formula & space group & system & theory & result & measured \\
\hline
Ag₃Al₇ & C2/m, No. 12 & (110) surface, 5.8 Å slab & DFT-r2SCAN & work function 4.12 eV & - \\
AlB2-type TaB2 & P6/mmm & Sb substituting for Ta, 12.5% Sb & BEEF-vdW & density of states within about 0.4 eV of the Fermi level 0.335 states/eV per atom & - \\
Mg₂SiO₄ & Fddd, No. 70 & (001) surface, 5.4 Å slab & HISS & computed smallest direct gap 5.879 eV & bulk Mg2SiO4 (forsterite, Pnma): band gap 8.4 eV (single crystal) \\
Ru7Ir5 & P3m1 & Co substituting for Ru (site 4 of 7), 14.3% Co & DFT-r2SCAN & density of states within about 0.4 eV of the Fermi level 0.903 states/eV per atom; spin polarisation near the Fermi level 1.56 %; net spin moment of the cell 1.718 μB; largest spin moment on one atom 1.813 μB & - \\